Simulation summary

Task: estimate the PBEsol ΔSCF on r2SCAN+rVV10 geometries result for an F atom (bonded to B; one of 3 alike) of intact adsorbed BF3 on a-Si3N4 with 4.3 NH2/nm² and 4.3 NH/nm² (0.86 nm⁻² coverage) (remark: its lab check passed, but had no case like this; one small patch, and a learned potential made the glass; the surface is metastable, as it has a lower form).
Answer: F 1s BE (vs. E_vac of the adsorbate-free surface, one-point calibration to experiment) 690.08 eV

Task: estimate the HSE06 ΔSCF on r2SCAN+rVV10 geometries result for a surface F atom (bonded to Hf; 0.5 Å below the adsorbate-free surface's top heavy atom) beside intact adsorbed Mo(CO)6 on surface-fluorinated (-111)-oriented monoclinic HfO2 (fluorine areal density 18.3 nm⁻²) (0.76 nm⁻² coverage) (remark: its lab check passed, but had no case like this; the surface is metastable, as it has a lower form; a bond of the surface opens).
Answer: F 1s BE (vs. E_vac of the adsorbate-free surface, one-point calibration to experiment) 691.08 eV

Q: What does r2SCAN ΔSCF on r2SCAN+rVV10 geometries give for an F atom (bonded to Mo, and to Mo of the surface; F-Mo 2.14 Å, F-surface Mo 2.03 Å; one of 2 alike) of intact adsorbed MoF6 on adsorbate-free Mo (110) facet (0.89 nm⁻² coverage) (remark: its lab check passed, but had no case like this; at best metastable, as a reacted form is lower)?
A: The F 1s XPS peak position on a Fermi-referenced binding-energy scale calibrated with one measured line is 684.29 eV.

Task: estimate the PBEsol ΔSCF on r2SCAN geometries result for an added F atom (bonded to 2 Hf at 2.02 to 2.10 Å with an angle of 108°; 2.6 Å into the monoclinic HfO2(010) from the electrode's outer plane) at interstitial F (2.6 Å into the monoclinic HfO2(010) from the electrode's outer plane) in a stack of monoclinic HfO2(010) between TiN(001) electrodes with 3.7 more O per nm² (remark: atoms' shifts narrowly missed their lab check; one small model of the interface; includes a wider rearrangement of the stack; the oxide's binding energies are probably too high).
Answer: Fermi-level-referenced F 1s binding energy (calibrated with one measured line) 684.97 eV

Task: estimate the PBEsol ΔSCF on r2SCAN+rVV10 geometries result for an F atom (bonded to W; one of 4 alike) of intact adsorbed WF6 on (2×2)-O/Ru(0001) (0.25 ML, hcp hollow) (0.99 nm⁻² coverage) (remark: its lab check passed, but had no case like this; partly dissociated, with a bond stretched by over 18%; a bond of the surface opens).
Answer: F 1s XPS peak position on a Fermi-referenced binding-energy scale calibrated with one measured line 683.61 eV

Q: What does HSE06 ΔSCF on r2SCAN+rVV10 geometries give for an F atom (bonded to C; accepting an H bond from O; one of 2 alike) of intact adsorbed CF2 on hydroxylated α-Al2O3(0001) surface with 15.3 bridging OH groups per nm² (0.73 nm⁻² coverage) (remark: its lab check passed, but had no case like this)?
A: The F 1s BE (vs. E_vac of the adsorbate-free surface, one-point calibration to experiment) is 690.54 eV.

Q: What does PBEsol ΔSCF on r2SCAN+rVV10 geometries give for a surface F atom (bonded to 3 Zn; 3.2 Å below the adsorbate-free surface's top heavy atom) beside reacted HCOOH (split into CHO2 (on Zn) and H (on O)) on fluorinated wurtzite ZnO(10-10), with 11.9 F per nm² (0.75 nm⁻² coverage) (remark: its lab check passed, but had no case like this; the surface is metastable, as it has a lower form; other products may be lower)?
A: The F 1s BE (vs. E_vac of the adsorbate-free surface, one-point calibration to experiment) is 691.14 eV.

Q: What does r2SCAN ΔSCF on r2SCAN+rVV10 geometries give for an F atom (bonded to Ti of the surface; one of 2 alike) of reacted F2 (split into 2 × F (on Ti)) on TiN(111) slab capped by a complete O plane in place of the next N plane, with one O–H bond per three capping O atoms (1.08 nm⁻² coverage) (remark: its lab check passed, but had no case like this; an idealized termination; other products may be lower)?
A: The F 1s XPS peak position on a Fermi-referenced binding-energy scale calibrated with one measured line is 684.76 eV.

Q: What does RPBE ΔSCF on r2SCAN+rVV10 geometries give for an F atom (bonded to W, and to Si of the surface; F-W 2.13 Å, F-surface Si 1.83 Å) of intact adsorbed WF6 on bare NiSi (010) substrate (Pnma axes, b < a, c) (0.89 nm⁻² coverage) (remark: its lab check passed, but had no case like this; the thin slab distorts; the surface is metastable, as it has a lower form; partly dissociated, with a bond stretched by over 18%; at best metastable, as a reacted form is lower)?
A: The F 1s XPS peak position on a Fermi-referenced binding-energy scale calibrated with one measured line is 684.98 eV.

Q: What does PBEsol ΔSCF on r2SCAN+rVV10 geometries give for a surface F atom (bonded to 2 Zr; 0.6 Å below the surface's top heavy atom; one of 4 alike) of fluorinated monoclinic ZrO2(001), with 7.5 bridging F per nm² (remark: its lab check passed, but had no case like this)?
A: The F 1s core ionization energy (vacuum-level reference, calibrated using one measured peak) is 691.03 eV.

Q: What does HSE06 ΔSCF on r2SCAN+rVV10 geometries give for an F atom (bonded to Si of the surface; one of 3 alike) of reacted ClF3 (split into Cl (on Si) and 3 × F (on Si)) on Si(100)-(2×1) with every dimer capped by one OH and one H, the OH groups aligned on one side of the row (0.85 nm⁻² coverage) (remark: other products may be lower)?
A: The F 1s BE (vs. E_vac of the adsorbate-free surface, one-point calibration to experiment) is 689.55 eV.

Q: What does PBEsol ΔSCF on r2SCAN+rVV10 geometries give for a surface F atom (bonded to 3 Y; 0.3 Å below the surface's top heavy atom; one of 15 alike) of fluorinated bixbyite Y2O3(111), with 9.3 F per nm² (remark: its lab check passed, but had no case like this; one of several forms of this termination)?
A: The F 1s core ionization energy (vacuum-level reference, calibrated using one measured peak) is 689.68 eV.

Q: What does PBEsol ΔSCF on r2SCAN+rVV10 geometries give for an F atom (in ClF2; bonded to Cl) of reacted ClF3 (split into ClF2 (on In and O) and F (on Zn)) on InGaZnO4 (amorphous, bare surface) (0.86 nm⁻² coverage) (remark: its lab check passed, but had no case like this; one small patch, and a learned potential made the glass; other products may be lower; less sure, as electrons probably drifted into a level that the hole pulls down)?
A: The F 1s BE (vs. E_vac of the adsorbate-free surface, one-point calibration to experiment) is 691.99 eV.

Task: estimate the r2SCAN ΔSCF on r2SCAN+rVV10 geometries result for an F atom (in F5Mo; bonded to Mo, and to Ti of the surface; one of 2 alike) of reacted MoF6 (split into F5Mo (on O and Ti) and F (on Ti)) on bare anatase TiO2(101) (coverage 0.86 per nm²) (remark: its lab check passed, but had no case like this; other products may be lower).
Answer: F 1s BE (vs. E_vac of the adsorbate-free surface, one-point calibration to experiment) 690.85 eV

Task: estimate the PBEsol ΔSCF on r2SCAN+rVV10 geometries result for an F atom (bonded to Al of the surface) of reacted WF6 (split into F5W (on Al) and F (on Al)) on adsorbate-free Al (111) facet (0.91 nm⁻² coverage) (remark: its lab check passed, but had no case like this; other products may be lower).
Answer: F 1s XPS peak position on a Fermi-referenced binding-energy scale calibrated with one measured line 683.73 eV

Q: What does PBEsol ΔSCF on r2SCAN+rVV10 geometries give for an F atom (bonded to W, and to Al of the surface; one of 3 alike) of intact adsorbed WF6 on clean (10-10)-oriented AlN surface (1.08 nm⁻² coverage) (remark: its lab check passed, but had no case like this; partly dissociated, with a bond stretched by over 18%; at best metastable, as a reacted form is lower; less sure, as electrons probably drifted into a level that the hole pulls down)?
A: The F 1s BE (vs. E_vac of the adsorbate-free surface, one-point calibration to experiment) is 691.01 eV.